Calculated properties

According to rev-vdW-DF2, solid Ca(C9H23N3)(C2H12B2N)2 (C9H23N3 has SMILES CN(C)CCN(C)CCN(C)C, C2H12B2N has SMILES [BH3-][N+]([BH3-])(C)C) (hypothetical P21/c molecular crystal with 4 formula units in the primitive cell, packing taken from the Ba analog) has an average Ca–N bond length of 2.687 Å, an average Ca–B bond length of 2.911 Å, a shortest B···H contact between neighbouring molecules of 2.73 Å, a shortest intermolecular H···H distance of 2.08 Å and a shortest C···H contact between neighbouring molecules of 2.91 Å.